Formula; Symmetry; Theory; Remark; Formation energy [eV/atom]
CrPt; P4/mmm; RPA@PBEsol; doubtful: it includes the strain energy of another functional's geometry; -0.3